Cu substituting for Sc at the coincidence interface of Al3Sc(111) with Ti(0001) (one solute atom per 0.87 nm², matched at 1:4 surface cells, rotated by 0°, Ti strained by -1.6% and -1.6%) was studied in r2SCAN (remark: not checked against measurements; an idealized interface, with no sites tried inside the Ti; the conductor would break within itself first), where its energy to move a solute from a substitutional site in bulk Al3Sc to the Al3Sc fracture surface (negative if bound) equals -0.54 eV.
Ti substituting for Al at the coincidence interface of Al3Sc(111) with Ta-terminated WC-type TaN(0001) (0.87 nm² of interface per solute atom, surface cell ratio 1:4, relative rotation 0°, residual TaN strain -1.6% / -1.6%) was studied in r2SCAN (remark: not checked against measurements; an idealized interface, with no sites tried inside the TaN; the host has moments that may be an artifact; the conductor would break within itself first), where its FS segregation energy on the TaN side of the fracture with respect to substitutional solute in bulk Al3Sc (negative favors segregation) equals 0.31 eV.